Computed values

Q: What does PET-OMAD-S (machine-learned potential) give for monoclinic InCdBiBr2Cl4 in C2?
A: The formation energy is -1.0 eV per atom.

Q: What does DFT-r2SCAN give for orthorhombic BeCd3SeTe3 in Amm2?
A: The average electron effective mass is 0.12 m_e.